First-principles data

Compound  Space group  Case  Theory  Remark  Result
the reaction SiH3CH3* → CH3* + SiH3* on Ni/Si-terminated NiSi(111) precovered with 2.6 PF3 per nm²  -  1.16 nm² cell  rev-vdW-DF2  not checked against measurements  reaction energy at infinite separation of the adsorbed species -1.29 eV
SiH₂Cl₂ adsorbed on Si-terminated CoSi₂(111) precovered with 3.4 acac per nm²  -  1.49 nm² cell, acac: acetylacetonate  r2SCAN+rVV10//rev-vdW-DF2  the same calculation in rev-vdW-DF2 missed its lab check on clean surfaces; the surface itself rearranges; the layer rearranges into a lower form than its reference; an adsorbed state may be short-lived; the layer has a lower arrangement that the search missed  surface binding energy of the adsorbate, Eb (negative if bound) -0.24 eV
gaseous SbCl4  -  name: antimony tetrachloride  G0W0@ωB97X-D3(BJ)//ωB97X-D3(BJ)  not checked against measurements  EB of occupied level 13 (numbered from the HOMO, degenerate levels grouped) 26.6 eV
In_As near the HfO₂/In-terminated InAs(001) interface  -  8.2 Å into the InAs from interface 1, the upper cation-terminated (001) face of InAs against HfO2, at a site bonded to 4 In  TASK  one site in one model; one charge is only metastable; not converged with the cell's size; the same calculation in HSE06 missed its lab check  trap energy ET − EV for the +2/+1 transition, with respect to the InAs valence band -0.13 eV
clean rutile TiO₂(110) surface  -  surface O atom (bonded to 2 Ti, and to Ti of the adsorbate; level with the adsorbate-free surface's top heavy atom; one of 2 alike) beside the adsorbed product of the step TiCl4 → TiCl3* + Cl*, coverage 0.87 per nm²  HSE06 ΔSCF on r2SCAN+rVV10 geometries  its lab check passed, but had no case like this; the product may have lower forms  O 1s binding energy (referenced to the vacuum level of the adsorbate-free surface, calibrated to one measured line) 536.04 eV; O 1s core-level shift with respect to the substrate line -0.10 eV
monoclinic ZrO2  P21/c  As on O's site, on the O site with 3 Zr neighbours at a mean 2.09 Å, net spin 0 μB at charge +5 and 1 μB at charge +4, in a metastable form at charge +4  hybrid DFT (HSE06)  it has rearranged away from the named sites; one charge is never the lowest (negative U)  ε(5+/4+) − Ev 3.05 eV; Ec − ε(5+/4+) 2.24 eV
amorphous oxide of Ga and Zn in the atomic ratio 1:1  -  O atom (bonded to 2 Ga and 1 Zn; 2.37 Å from the defect) at an O vacancy (charge +2; the missing O was bonded to 2 Ga and 1 Zn; nearest metals Ga at 1.8 Å, Zn at 2.5 Å, Ga at 2.6 Å, Ga at 2.7 Å and Ga at 3.4 Å)  HSE06 on r2SCAN geometries  such values missed their lab check; a learned potential made the glass; includes a lasting rearrangement of the glass  C_Q(¹⁷O) 5.20 MHz
α-cristobalite SiO2(101) with 4.9 single silanols per nm²  -  band of the O-H stretch of OH bonded to Hf (the higher in wavenumber of 2 such; one mode per cell) at the reacting site after the step Hf-O-H* + SiH(NMe2)3 → Hf-O-SiH(NMe2)2* + HNMe2 (earlier: HfCl4 binds at O-H and loses Cl as HCl, then H2O replaces the grafted group's Cl with OH, releasing HCl (three times)), 1.6 nm² cell  r2SCAN+rVV10  not checked against measurements; the product may have lower forms  infrared band strength per cell for out-of-plane polarisation 8.7 km/mol
bare monoclinic HfO2(-111)  -  ligand transfer O* + SOF2 → O-SOF* + F*, which hands F to a top Hf atom (originally bonded to 6 O), 1.31 nm² cell  rev-vdW-DF2//r2SCAN+rVV10  not checked against measurements  ΔE_ads before reaction (negative if bound) -0.89 eV; reaction energy relative to the separated reactants -2.26 eV
gaseous Hf(OMe)4(py)  -  name: tetramethoxo(pyridine)hafnium  ωB97M-V//ωB97X-D3(BJ)  not checked against measurements  IP_vert 9.11 eV; adiabatic ionization energy 7.92 eV; adiabatic electron affinity (EA_a) 0.49 eV; E(neutral) − E(anion) at the anion's equilibrium geometry 1.02 eV
gaseous LaH(OEt)2⁺  -  doublet, rearranged, cation of: diethoxohydridolanthanum  ωB97X-D3(BJ)  -  zero-point energy correction 4.143 eV
substitutional Si on an Ga site near the amorphous Al₂O₃/amorphous InGaZnO₄ interface  -  0.3 Å into the amorphous InGaZnO4 from interface 2, at a site bonded to 5 O  hybrid DFT (HSE06)  one site in one model; involves a charge at which the stack's own anions bond to each other; not converged with the cell's size; an unsure charge correction; this method missed its lab check  effective Hubbard correlation energy U of the defect at charge +2 -0.51 eV
the reaction Ru(cymene)(tmm)* + O* → Ru(CH2C(CH)CH2)(cymene)* + OH* on Ru(0001) precovered with 5.0 O per nm²  -  1.59 nm² cell, cymene: p-cymene, tmm: trimethylenemethane  rev-vdW-DF2  -  stretched C-H bond length in the TS geometry (bond breaking) 1.56 angstrom; r(H···O) of the newly forming bond in the transition structure 1.28 angstrom; ν_imag of the transition state (magnitude, slab frozen) 1380 cm⁻¹; Bader charge on the adsorbate in the transition state (net) -0.50 e; ΔZPE‡ (forward) -0.18 eV
rutile SnO2  P42/mnm  Zn on Sn's site, charge +1, spin 3/2, about Cs symmetry, nucleus: Sn with 6 O at 2.03 to 2.07 Å, 4.71 Å from the atom with the most spin, mean of 2 alike  PBEsol on HSE06 geometries  a lower, rearranged state exists; not a gapped ground state in this method  ∫(ρ↑ − ρ↓) dV over the atom's Voronoi cell -0.001 electrons
Zr₂Si (zirconium silicide)  I4/mcm  Zr-site vacancy adjacent to an interstitial O atom  RPBE + defect scattering theory  not checked against measurements  direction-averaged residual resistivity per atomic percent in the dilute limit 69.2 μΩ cm per at.%
ZrC (zirconium carbide)  Fm3̄m  Sb in solid solution, rich limits set by the pure elements or spontaneous vacancies, ignoring other compounds  RPBE on r2SCAN geometries  not checked against measurements  equilibrium interstitial diffusion activation energy Q in the Zr-rich limit, measured from its lowest-energy site 8.27 eV; equilibrium interstitial diffusion activation energy Q in the C-rich limit, measured from its lowest-energy site 7.89 eV